- decomposition of adsorbed SiI2OCH(CH2N(CH3)2)(CH3) to adsorbed dmap and adsorbed SiI2 on the Ni/Si-terminated (111) surface of NiSi, dmap: 1-dimethylamino-2-propoxide: harmonic transition-state theory on RPBE//rev-vdW-DF2 log10 of the forward rate constant in s⁻¹ (200 °C) 5.3, log10 of the forward rate constant in s⁻¹ (300 °C) 6.5, log10 of the forward rate constant in s⁻¹ (400 °C) 7.4
- amorphous In-Ga-Zn-O (In:Ga:Zn = 1:1:4), O atom (bonded to 2 Ga and 2 Zn; 3.24 Å from the defect) at an O vacancy (charge +2; the missing O was bonded to 1 In, 1 Ga and 2 Zn; nearest metals Ga at 2.0 Å, Zn at 2.1 Å, Zn at 2.6 Å, In at 2.7 Å and Zn at 3.2 Å): DFT-r2SCAN (remark: such values missed their lab check; a learned potential made the glass; includes a lasting rearrangement of the glass) quadrupole coupling C_Q of ¹⁷O 2.87 MHz, field-gradient asymmetry η 0.16
- amorphous In-Ga-Zn-O (In:Ga:Zn = 1:1:2), O atom (bonded to 1 Ga and 2 Zn; 3.20 Å from the defect) at an O vacancy (charge +2; the missing O was bonded to 2 Ga and 1 Zn; nearest metals Zn at 1.9 Å, Ga at 2.2 Å, Zn at 2.5 Å, Zn at 2.6 Å and Ga at 2.9 Å): DFT-r2SCAN (remark: not checked against measurements; a learned potential made the glass; includes a lasting rearrangement of the glass; without the cell's charged background, about 0.2 eV higher per unit of positive charge; with the core hole its sign may differ) initial-state O 1s binding-energy shift (relative to its element's mean in the defect-free film) -0.74 eV, initial-state O 1s binding-energy shift (relative to the same atom without the defect) -0.17 eV
- gas-phase reaction Cr(nacnac)3 → Cr(nacnac)2 + nacnac, nacnac: N,N'-dimethyl-2,4-pentanediiminato: a collision-limit estimate on PBE0-D3(BJ) (remark: not checked against measurements) log10 of an upper bound on the high-pressure rate constant in s⁻¹ (200 °C) -8.0, log10 of an upper bound on the high-pressure rate constant in s⁻¹ (300 °C) -2.6, log10 of an upper bound on the high-pressure rate constant in s⁻¹ (400 °C) 1.1
- gas-phase dissociative electron attachment e⁻ + SnH(NMe2) → Sn(NMe2)⁻ + H: PBE0-D3(BJ)//ωB97X-D3(BJ) (remark: not checked against measurements) thermochemical threshold energy at 0 K 1.91 eV
- a-InGaZnO4 (low density, 5.53 g/cc), O atom (bonded to 2 Ga and 1 Zn; 2.81 Å from the defect) at an O vacancy holding one H (charge +1; as H on metal; the missing O was bonded to 1 In and 2 Ga; nearest metals Ga at 1.7 Å, In at 2.2 Å, Ga at 2.5 Å, Zn at 3.0 Å and Ga at 3.5 Å): HSE06 on r2SCAN geometries (remark: such values missed their lab check; a learned potential made the glass) quadrupole coupling C_Q of ¹⁷O 5.03 MHz
- dangling bond on a Si atom back-bonded to three Si, near the interface between SiO2 and Si-strained Si0.75Ge0.25(001), 0.8 Å into the Si0.75Ge0.25 from interface 2, total charge 0, reaction: Si• + H2 → Si-H + H: DFT-HSE06 (remark: one path at one site in one model; the released atom ends up bonded, not free; an end point may not be fully relaxed; this method missed its lab check) energy of the initial state relative to the neutral dangling bond alone and H2 in the gas 0.30 eV, energy of the transition state relative to the neutral dangling bond alone and H2 in the gas 1.39 eV, reaction energy from separated reactants to separated products 1.17 eV
- a regular O atom near the interface of amorphous Al2O3 on amorphous InGa3Zn2O8, 0.7 Å into the amorphous Al2O3 from interface 1, total charge +1, reaction: O-H → H on another O, sought towards the channel's middle: r2SCAN + harmonic transition-state theory (remark: one path at one site in one model; only H's modes are counted; no tunnelling; not checked against measurements) kinetic isotope effect on the reverse rate, hydrogen over deuterium (at 125 °C) 3.5, kinetic isotope effect on the reverse rate, hydrogen over deuterium (at 400 °C) 2.2